clean Cu(111) surface, surface Cu atom (bonded to 9 Cu, and to S of the adsorbate; level with the adsorbate-free surface's top heavy atom; one of 2 alike) beside reacted SOCl2 (split into OS (on Cu) and 2 × Cl (on Cu)), surface coverage 1.14 nm⁻² / RPBE ΔSCF on r2SCAN+rVV10 geometries (remark: other products may be lower) / Cu 2p3/2 XPS peak position on a Fermi-referenced binding-energy scale calibrated with one measured line 932.86 eV / EB(Cu 2p3/2) − EB(substrate Cu 2p3/2) 0.05 eV